wurtzite AlN in P6_3mc, #186, V_N–Ge_Al complex, charge -3, spin 1/2, about Cs symmetry, nucleus: Al with 3 N at 1.90 to 1.93 Å and 1 Ge at 2.34 Å, 2.34 Å from the atom with the most spin, mean of 2 alike / r2SCAN on HSE06 geometries (remark: the isotropic part lacks core polarization) / isotropic ²⁷Al hyperfine coupling a 101 MHz / axial ²⁷Al hyperfine coupling b (A∥ = a + 2b) 9.65 MHz
θ-Al2O3, H_i–V_Al complex, charge 0, spin 1, on the Al site with 4 O at a mean 1.77 Å, about C1 symmetry, nucleus: Al with 6 O at 1.85 to 2.02 Å, 1.9 Å from the atom with the most spin, mean of 2 alike / PBEsol on HSE06 geometries (remark: the isotropic part lacks core polarization) / isotropic ²⁷Al hyperfine coupling a -11.8 MHz / axial ²⁷Al hyperfine coupling b (A∥ = a + 2b) 0.50 MHz
hexagonal La2O3 in P-3m1, #164, Sr_La–Al_La complex, charge 0, spin 1/2, about C1 symmetry, nucleus: Al with 4 O at 1.79 to 1.81 Å, part of the defect, 3.36 Å from the atom with the most spin / DD-PBE0 on HSE06 geometries (remark: a lower, rearranged state exists; the isotropic part lacks core polarization) / isotropic ²⁷Al hyperfine coupling a -4.47 MHz / axial ²⁷Al hyperfine coupling b (A∥ = a + 2b) 0.50 MHz
HfSiO4 in I4_1/amd, #141, Ti_Hf–Al_Si complex, charge +1, spin 1, about C1 symmetry, nucleus: Al with 4 O at 1.69 to 1.80 Å, part of the defect, 1.8 Å from the atom with the most spin / HSE06 (remark: the isotropic part lacks core polarization) / isotropic ²⁷Al hyperfine coupling a -21.3 MHz / axial ²⁷Al hyperfine coupling b (A∥ = a + 2b) 0.72 MHz